Calculated properties

compound  space group  method  GBT spin-spiral twist rate [° per nm]
cubic InMnF₃  P2₁3, No. 198  LDA+U  172
orthorhombic vanadium(II) phosphate (V₃(PO₄)₂)  Cmce, No. 64  LDA+U  274
CoIr  I41/amd  DFT (LDA)  0
rhombohedral IrCd₃O₆  R3, No. 146  LDA+U  231